Computed values

| compound | space group | method | bulk modulus [GPa] |
|---|---|---|---|
| Cu$_{3}$Ni$_{2}$Al$_{3}$S$_{8}$ | No. 1 | r²SCAN | 84 |